First-principles data

When CuErSi in P6_3/mmc is calculated with r2SCAN meta-GGA, the DOS at the Fermi level is 0.35 per eV per atom.